Calculated properties

Formula & Space group & Method & ΔHf [eV per atom] \\
\hline
LiSnI3 & Cmc21 & HSE06+D3 & -0.83 \\
O13 Ti8 & R-3 & r2SCANh & -3.21 \\